First-principles data

HSE06 on r2SCAN geometries predicts that the 24 In atoms in amorphous InGaZnO4 (cooled at 270 K/ps) (defect-free, quenched sample 5) (remark: such values missed their lab check, which had only other elements; a learned potential made the glass) has an avg. ¹¹⁵In QCC magnitude (C_Q, all sites) of 227 MHz, a site-averaged magnitude of the ¹¹⁵In NMR quadrupolar coupling C_Q (14 sites with 5 O in the first coordination shell) of 247 MHz and a site-averaged magnitude of the ¹¹⁵In NMR quadrupolar coupling C_Q (9 sites with 6 O in the first coordination shell) of 186 MHz.
RPBE ΔSCF on r2SCAN+rVV10 geometries predicts that an O atom (in Cl2MoO; bonded to Mo, and to Ru of the surface) of the adsorbed product of the step MoO2Cl2 → MoOCl2* + O* on bare Ru(0001) surface (coverage 0.99 × 10¹⁴ cm⁻²) (remark: not checked against measurements; the product may have lower forms) has a chemical shift of the oxygen 1s binding energy relative to oxygen bonded to molybdenum in MoO₂Cl₂ vapour, corrected by adding the work function of the adsorbate-free surface of -3.17 eV.
HSE06 (partly with r2SCAN force constants) + T-matrix and Boltzmann transport predicts that C_As in c-BAs (charge state -1, free-carrier scattering neglected, defect concentration 1 × 10²⁰ cm⁻³) (remark: the same calculation in r2SCAN missed its lab check on dopants that give free carriers; from a small supercell, whose images affect the defect strongly) has a mean phonon-defect scattering rate at 1.5 THz (mass perturbation only) of 0.14 ns⁻¹, a mean phonon-defect scattering rate at 2 THz (mass perturbation only) of 0.43 ns⁻¹, a mean phonon-defect scattering rate at 3 THz (mass perturbation only) of 2.0 ns⁻¹, a mean phonon-defect scattering rate at 4 THz (mass perturbation only) of 6.6 ns⁻¹, a mean phonon-defect scattering rate at 6 THz (mass perturbation only) of 36 ns⁻¹ and a mean phonon-defect scattering rate at 8 THz (mass perturbation only) of 66 ns⁻¹.
r2SCAN meta-GGA predicts that an O atom (bonded to 2 In and 2 Ga; 3.64 Å from the defect) at an O vacancy (charge 0; the missing O was bonded to 3 Ga; nearest metals Ga at 1.5 Å, Ga at 1.6 Å, Ga at 2.3 Å, In at 3.1 Å and Ga at 3.4 Å) in amorphous In-Ga oxide (In:Ga = 1:5) (remark: not checked against measurements; a learned potential made the glass; with the core hole its sign may differ) has an initial-state oxygen 1s core-electron binding energy minus its mean value in the film without defects of 0.05 eV and an initial-state O 1s core-level binding energy shift relative to the same atom in the defect-free structure of -0.03 eV.